First-principles data

At the transition-state theory on optB88-vdW//r2SCAN+rVV10 level, Mo(CO)6 adsorbed on a-SiO₂ (4.1 Si-CH₃/nm²) (1.45 nm² cell) (remark: not checked against measurements; one patch of a glass that a learned potential made; the slab may have a lower form) shows an Arrhenius E_a for molecular desorption at 250 °C of 0.59 eV, a log10 k_des (k_des in s⁻¹) for desorption of the intact molecule at 150 °C of 9.7, a log10 k_des (k_des in s⁻¹) for desorption of the intact molecule at 250 °C of 11.0, a log10 k_des (k_des in s⁻¹) for desorption of the intact molecule at 350 °C of 11.9 and a log10 k_des (k_des in s⁻¹) for desorption of the intact molecule at 450 °C of 12.6.
At the transition-state theory on r2SCAN+rVV10 level, bis(cyclopentadienyl)ruthenium adsorbed on a full inhibitor layer of butanal (bound by butanal → C4H7O* + ½ H2; 3.8 per nm²), less one molecule per cell, on clean Ru(0001) surface (1.57 nm² cell) (remark: not checked against measurements; with estimated vibrations) shows an Arrhenius E_a for molecular desorption at 250 °C of 0.78 eV, a base-10 logarithm of the Arrhenius A factor for non-dissociative desorption in s⁻¹ at 250 °C of 16.3, a log10 k_des (k_des in s⁻¹) for desorption of the intact molecule at 150 °C of 7.0, a log10 k_des (k_des in s⁻¹) for desorption of the intact molecule at 250 °C of 8.8 and a log10 k_des (k_des in s⁻¹) for desorption of the intact molecule at 350 °C of 10.0.
At the transition-state theory on r2SCAN+rVV10 level, MoOF4 adsorbed on a full inhibitor layer of acetic acid (bound by AcOH + NH2* → C2H3O2* + NH3; 4.3 per nm²) on a-Si₃N₄ with an areal density of 4.3 per nm² for NH₂ and 4.3 per nm² for NH (1.16 nm² cell) (remark: not checked against measurements; one patch of a glass that a learned potential made; the slab has a lower form; with estimated vibrations) shows an Arrhenius E_a for molecular desorption at 400 °C of 1.17 eV, a base-10 logarithm of the Arrhenius A factor for non-dissociative desorption in s⁻¹ at 400 °C of 15.9, a log10 k_des (k_des in s⁻¹) for desorption of the intact molecule at 250 °C of 4.6, a log10 k_des (k_des in s⁻¹) for desorption of the intact molecule at 400 °C of 7.1 and a log10 k_des (k_des in s⁻¹) for desorption of the intact molecule at 550 °C of 8.7.
At the transition-state theory on optB88-vdW//r2SCAN+rVV10 level, tetrakis(dimethylamido)hafnium adsorbed on a full inhibitor layer of butyl(dimethylamino)dimethylsilane (bound by SiMe2(nBu)(NMe2) → SiC8H20N* + ½ H2; 1.3 per nm²) on clean Cu(111) surface (1.48 nm² cell) (remark: not checked against measurements; with estimated vibrations) shows an Arrhenius E_a for molecular desorption at 250 °C of 0.98 eV, a log10 k_des (k_des in s⁻¹) for desorption of the intact molecule at 150 °C of 7.4, a log10 k_des (k_des in s⁻¹) for desorption of the intact molecule at 250 °C of 9.6 and a log10 k_des (k_des in s⁻¹) for desorption of the intact molecule at 350 °C of 11.1.
At the transition-state theory on rev-vdW-DF2//r2SCAN+rVV10 level, (cyclopentadienyl)tris(dimethylamido)hafnium adsorbed on a full inhibitor layer of butyl(dimethylamino)dimethylsilane (bound by SiMe2(nBu)(NMe2) → SiC8H20N* + ½ H2; 2.0 per nm²) on clean W(110) surface (1.48 nm² cell) (remark: not checked against measurements; with estimated vibrations) shows an Arrhenius E_a for molecular desorption at 250 °C of 0.72 eV, a log10 k_des (k_des in s⁻¹) for desorption of the intact molecule at 150 °C of 10.5 and a log10 k_des (k_des in s⁻¹) for desorption of the intact molecule at 250 °C of 12.2.
At the transition-state theory on HSE06-D3(BJ)//r2SCAN+rVV10 level, H2O adsorbed on a full inhibitor layer of (dimethylamino)trimethylsilane (bound by SiMe3(NMe2) + H* → SiC3H9* + C2H7N; 3.4 per nm²) on a-TiO₂ with a surface OH coverage of 4.1 per nm² (1.46 nm² cell) (remark: r2SCAN+rVV10 missed its lab check on layers' densities and losses; one patch of a glass that a learned potential made) shows an Arrhenius E_a for molecular desorption at 250 °C of 0.27 eV, a log10 k_des (k_des in s⁻¹) for desorption of the intact molecule at 150 °C of 11.8, a log10 k_des (k_des in s⁻¹) for desorption of the intact molecule at 250 °C of 12.4, a log10 k_des (k_des in s⁻¹) for desorption of the intact molecule at 350 °C of 12.9 and a log10 k_des (k_des in s⁻¹) for desorption of the intact molecule at 450 °C of 13.1.
At the transition-state theory on rev-vdW-DF2//r2SCAN+rVV10 level, Mo(CO)6 adsorbed on a full inhibitor layer of hexanethiol (bound by HexSH → C6H13* + S* + ½ H2; 2.6 per nm²) on clean Mo(110) surface (1.54 nm² cell) (remark: not checked against measurements; with estimated vibrations) shows an Arrhenius E_a for molecular desorption at 250 °C of 0.38 eV, a log10 k_des (k_des in s⁻¹) for desorption of the intact molecule at 150 °C of 11.9 and a log10 k_des (k_des in s⁻¹) for desorption of the intact molecule at 250 °C of 12.8.
According to transition-state theory on ωB97M-V//r2SCAN+rVV10, H2O adsorbed on a full inhibitor layer of trimethoxy(propyl)silane (bound by Si(nPr)(OMe)3 + H* → SiC5H13O2* + CH4O; 2.5 per nm²) on amorphous HfO2 with 6.7 OH per nm² (1.19 nm² cell) (remark: r2SCAN+rVV10 missed its lab check on layers' densities and losses; one patch of a glass that a learned potential made) has an Arrhenius E_a for molecular desorption at 250 °C of 0.60 eV, a log10 k_des (k_des in s⁻¹) for desorption of the intact molecule at 150 °C of 8.9, a log10 k_des (k_des in s⁻¹) for desorption of the intact molecule at 250 °C of 10.3, a log10 k_des (k_des in s⁻¹) for desorption of the intact molecule at 350 °C of 11.2 and a log10 k_des (k_des in s⁻¹) for desorption of the intact molecule at 450 °C of 11.8.
At the transition-state theory on HSE06-D3(BJ)//r2SCAN+rVV10 level, bis(cyclopentadienyl)dihydridomolybdenum adsorbed on a full inhibitor layer of acetylacetone (enol) (bound by Hacac + OH* → C5H7O2* + H2O; 3.6 per nm²) on amorphous Al2O3 with 7.2 OH per nm² (1.11 nm² cell) (remark: not checked against measurements; one patch of a glass that a learned potential made; the slab has a lower form; with estimated vibrations) shows an Arrhenius E_a for molecular desorption at 250 °C of 0.55 eV, a log10 k_des (k_des in s⁻¹) for desorption of the intact molecule at 150 °C of 10.4, a log10 k_des (k_des in s⁻¹) for desorption of the intact molecule at 250 °C of 11.7 and a log10 k_des (k_des in s⁻¹) for desorption of the intact molecule at 350 °C of 12.5.
According to transition-state theory on rev-vdW-DF2//r2SCAN+rVV10, butyltrihydroxysilane adsorbed on TiN (100), bare (1.16 nm² cell) (remark: not checked against measurements) has an Arrhenius E_a for molecular desorption at 250 °C of 1.66 eV, a log10 k_des (k_des in s⁻¹) for desorption of the intact molecule at 150 °C of 1.7, a log10 k_des (k_des in s⁻¹) for desorption of the intact molecule at 250 °C of 5.5, a log10 k_des (k_des in s⁻¹) for desorption of the intact molecule at 350 °C of 8.1 and a log10 k_des (k_des in s⁻¹) for desorption of the intact molecule at 450 °C of 9.9.